DFT results

r2SCAN run on Tl2Ta2SiBAsO12 (P212121) finished: shear modulus = 63 GPa, Young's modulus = 161 GPa
r2SCAN run on Sc₂CF (P4/mmm, tetragonal) finished: volume = 12.4 Å³/atom